Calculated properties

Compound	Space group	Theory	Remark	Mixing enthalpy with respect to R3m Ga$_{3}$PO$_{7}$ and R3m Ga$_{3}$BiO$_{7}$ [meV per atom]
Ga6BiPO14	R3m	PBE	doubtful: the cell and its end members may not have kept one structure	22.17